Calculated properties

At the HSE06 level, a rhombohedral CuAg4(0001) slab (space group R-3m, #166) (11.4 Å film) shows a calculated E_g of 0.00 eV.